Computed values

MACE-MPA-0 (machine-learned potential) run on ZnTe (P6422), (10-10) surface, 13.5 Å film finished: surface energy γ = 0.21 J/m^2; vs experimental value: ZnTe (F-43m): surface energy = 0.56 J/m² ((110) face, fracture energy, fracture experiments)
EAM (force field) run on D019 MoCo3, (0001)-oriented surface, 6.1 Å film finished: surface energy γ = 1.83 J/m^2
SevenNet-l3i5 (machine-learned potential) run on TaMo4 (Fmmm, #69), (010)-oriented surface, 6.7 Å film finished: surface energy γ = 2.28 J/m^2
DFT-PBEsol run on K4ZnPAs (R3m, #160), (11-20)-oriented surface, 8.5 Å film finished: surface energy γ = 0.33 J/m^2
DFT-PBE run on Cs2AgCuO2 (C2/m, #12), (010)-oriented surface, 8.9 Å film finished: surface energy γ = 0.20 J/m^2
DFT (r2SCAN) run on MgNi2P (Pnma, #62), (100)-oriented surface, 16.0 Å film (remark: doubtful: it includes the strain energy of another functional's geometry) finished: surface energy γ = 1.54 J/m^2
DFT (LDA) run on chalcopyrite AGS, (110)-oriented surface, 6.0 Å film (remark: doubtful: it includes the strain energy of another functional's geometry) finished: surface energy γ = 0.56 J/m^2
SevenNet-l3i5 (machine-learned potential) run on Cu2O (Pn-3m), (111) surface, 7.3 Å film finished: surface energy γ = 0.81 J/m^2
MACE-MPA-0 (machine-learned potential) run on ilmenite NiTiO3 (R-3), (0001) surface, 13.8 Å film finished: surface energy γ = 1.88 J/m^2
DFT-PBEsol run on naumannite (disilver selenide), (001)-oriented surface, 11.5 Å film (remark: doubtful: it includes the strain energy of another functional's geometry) finished: surface energy γ = 0.56 J/m^2
DFT-PBE run on ordered Ga0.8Al0.2N (I-4, #82), (100)-oriented surface, 3.5 Å film (remark: doubtful: it includes the strain energy of another functional's geometry) finished: surface energy γ = 2.69 J/m^2
DFT-PBE run on PdPtGeSi (Pmn21), (100) surface, 5.4 Å film (remark: doubtful: it includes the strain energy of another functional's geometry) finished: surface energy γ = 1.35 J/m^2
revPBE run on Mg5In (P-62m, #189), (10-10)-oriented surface, 14.4 Å film (remark: doubtful: it includes the strain energy of another functional's geometry) finished: surface energy γ = 0.77 J/m^2
r2SCAN+D3(BJ)-ATM run on beta-TaNO, (010)-oriented surface, 5.1 Å film finished: surface energy γ = 3.53 J/m^2
PET-OMat-S (machine-learned potential) run on α-Ti (P63/mmc), (0001) surface, 11.5 Å film finished: surface energy γ = 1.72 J/m^2; vs experimental value: Ti (P63/mmc): mean surface energy = 1.7 J/m²
MACE-MPA-0 (machine-learned potential) run on Hf4N3 (R3m), (11-20) surface, 8.0 Å film finished: surface energy γ = 2.02 J/m^2
PBEsol+D3(BJ) run on Li3Mg2 (C2/m), (110) surface, 9.1 Å film (remark: doubtful: it includes the strain energy of another functional's geometry) finished: surface energy γ = 0.89 J/m^2
PET-OMat-S (machine-learned potential) run on VRh2Sn (I4/mmm, #139), (100)-oriented surface, 4.0 Å film finished: surface energy γ = 1.59 J/m^2
MACE-MPA-0 (machine-learned potential) run on Sr2TiSnO6 (I4/m, #87), (100)-oriented surface, 5.7 Å film finished: surface energy γ = 0.88 J/m^2
rigid-ion Morse (force field) run on ordered Mg0.5Zn0.5O (P4/mmm, #123), (110)-oriented surface, 4.3 Å film finished: surface energy γ = 1.04 J/m^2
PET-OMat-S (machine-learned potential) run on Heusler FeCo2In, (110)-oriented surface, 6.2 Å film finished: surface energy γ = 1.59 J/m^2
LAK run on ordered AlP0.5As0.5 (R3m, #160), (11-20)-oriented surface, 7.9 Å film (remark: doubtful: it includes the strain energy of another functional's geometry) finished: surface energy γ = 0.95 J/m^2
DFT (LDA) run on CsCl-type TlI (Pm-3m), (110) surface, 11.9 Å film (remark: doubtful: it includes the strain energy of another functional's geometry) finished: surface energy γ = 0.19 J/m^2
DFT (LDA) run on RuCuAl2 (P4/mmm, #123), (110)-oriented surface, 6.4 Å film finished: surface energy γ = 1.93 J/m^2
DFT (r2SCAN) run on Mg2PCl (P-6m2, #187), (11-20)-oriented surface, 6.7 Å film finished: surface energy γ = 0.37 J/m^2
DFT-PBE run on Ag2LiCl2Br (P3m1, #156), (11-20)-oriented surface, 7.7 Å film (remark: doubtful: it includes the strain energy of another functional's geometry) finished: surface energy γ = 0.13 J/m^2
MACE-MPA-0 (machine-learned potential) run on orthorhombic perovskite strontium zirconium oxide (Pnma, #62), (100)-oriented surface, 8.8 Å film finished: surface energy γ = 1.09 J/m^2
PET-OMAD-S (machine-learned potential) run on HfZr2N3 (I4/mmm, #139), (110)-oriented surface, 9.1 Å film finished: surface energy γ = 1.43 J/m^2
DFT-PBE run on InGaN2 (Pmn21), (100) surface, 6.8 Å film finished: surface energy γ = 1.23 J/m^2
DFT-PBEsol run on ordered NiGe0.5Si0.5 (P21, #4), (100)-oriented surface, 4.6 Å film finished: surface energy γ = 0.89 J/m^2
Stillinger-Weber (force field) run on ordered Cd0.5Hg0.5S (R3m, #160), (11-20)-oriented surface, 8.3 Å film finished: surface energy γ = 0.79 J/m^2
MACE-MPA-0 (machine-learned potential) run on TiNbN2 (I41/amd, #141), (001)-oriented surface, 6.4 Å film finished: surface energy γ = 1.09 J/m^2